Calculated properties

monoclinic Al2GaInP2Sb2 (space group P2), -1.2% biaxial strain in the (001) plane
functional: PET-OMat-S (machine-learned potential)
remark: without LO-TO splitting
top optical phonon: 373 cm-1

trigonal MoW3S3Se5 (space group P3m1)
functional: r2SCAN+D3(BJ)
computed band gap: 0.7 eV

trigonal Mg2SeI2 (space group P-3m1), on the lattice of Mg2SeBr2
functional: RS-DDH
computed band gap: 3.4 eV

L12-ordered CuAu3
functional: optB86b-vdW
remark: doubtful
density of states within about 0.2 eV of the Fermi level: 0.331 states/eV per atom

tetragonal LuSi2NbO8 (space group I-4m2)
functional: DFT-LDA
computed band gap: 2.8 eV

monoclinic Zn2Mg2S3O (space group Cm)
functional: DFT (PBEsol)
volume: 18 Å³/atom

KLaS2 (space group R-3m), -1.5% uniaxial strain along [1-100]
functional: PBEsol+D3
lowest optical phonon at the zone centre (negative if imaginary): 99.85 cm⁻¹

cubic MoSTe (space group F-43m)
functional: SCAN
density of states within about 0.4 eV of the Fermi level: 0.653 states/eV per atom

cubic Mg6GeO8 (space group Fm-3m), -1.5% biaxial strain in the (001) plane
functional: r2SCAN0
computed band gap: 7.5 eV

tetragonal ordered Mg0.4Zn0.6O (space group I4/mmm), +1% biaxial strain in the (001) plane
functional: r2SCAN meta-GGA
volume: 10 Å³/atom

NbRu5 (space group P-62m)
functional: WC
density of states within about 0.2 eV of the Fermi level: 1.002 states/eV per atom

PdIn (space group Pm-3m)
functional: DFT (PBEsol)
remark: without LO-TO splitting
top optical phonon: 145 cm-1